First-principles data

Crystal & Symmetry & Case & Theory & Remark & Result \\
\hline
trigonal SrYAu$_2$Ga$_2$ & No. 164 & - & DFT (PBEsol) & - & intrinsic resistivity at 300 K 26.8 μΩ-cm \\
orthorhombic Mg$_2$Zr$_3$In$_3$ & No. 21 & - & r²SCAN+SOC & doubtful: it includes the strain energy of another functional's geometry & energy relative to the composition-weighted average of MgZr$_3$ and MgIn$_3$ in their I4/mmm forms -130.8 meV atom⁻¹ \\
trigonal AgPd & No. 156 & - & r2SCAN meta-GGA & - & electronic density of states near the Fermi level (within about 0.2 eV) 0.672 states/eV per atom; average Fermi velocity 4.687 10⁵ m/s; isotropically averaged Drude plasma energy 5.806 eV; basal-plane Drude plasma energy ħω_p 6.074 eV; ħω_p,c 5.228 eV; (ρλ)_avg over directions 9.468 10⁻¹⁶ Ω m² \\
triclinic Hg$_3$Sb$_2$I$_2$ & No. 2 & - & DFT-LDA & doubtful: it includes the strain energy of another functional's geometry & formation energy per atom -0.21 eV per atom \\
NaRhS2 & P-3m1 & +2% uniaxial strain along [11-20] & r²SCAN+D3(BJ)-ATM & - & calculated min. direct gap 1.338 eV \\
cubic SrTl & No. 221 & - & SCAN & - & electronic density of states near the Fermi level (within about 0.2 eV) 0.526 states/eV per atom; average Fermi velocity 8.666 10⁵ m/s \\
orthorhombic Mg$_2$ZnO$_3$ & No. 71 & +2.4% [010]/[100] shear strain & HSE06 hybrid DFT & - & calculated VBM–CBM gap 4.72 eV \\
trigonal Nb$_4$TaMo & No. 164 & - & MACE-MPA-0 (machine-learned potential) & - & volume per atom 17.8 Å^3/atom \\
Rb2YBiTe4 & P2/m & - & HSE06 hybrid DFT & - & calculated VBM–CBM gap 2.17 eV \\
hexagonal lanthanum nitride & No. 194 & - & DFT (PBEsol) & - & elastic stiffness constant C$_{33}$ 193.1 GPa; elastic stiffness constant C$_{44}$ 51.91 GPa; Voigt-Reuss-Hill Poisson ratio ν$_{VRH}$ 0.410 \\
hexagonal SrLiSb & No. 187 & - & PET-OMat-S (machine-learned potential) & - & incompressibility 31 GPa \\
orthorhombic ordered Cs$_{0.25}$Rb$_{0.5}$K$_{0.25}$H & No. 65 & - & PET-OMat-S (machine-learned potential) & - & incompressibility 11 GPa \\
monoclinic Sn$_2$Cu & No. 15 & - & r2SCAN meta-GGA & - & electronic density of states near the Fermi level (within about 0.2 eV) 0.403 states/eV per atom; isotropically averaged Drude plasma energy 7.301 eV; (ρλ)_avg over directions 10.47 10⁻¹⁶ Ω m² \\
tetragonal Ni$_2$PdSi$_2$ & No. 127 & - & r²SCAN+rVV10 & - & volume per atom 11.8 Å^3/atom \\
monoclinic Cd$_2$Mg$_4$S$_5$O & No. 8 & - & r2SCAN meta-GGA & - & CBM effective mass 0.25 m0 \\
trigonal ZrTi$_4$MoN$_6$ & No. 156 & - & r2SCAN meta-GGA & - & electronic density of states near the Fermi level (within about 0.4 eV) 0.451 states/eV per atom \\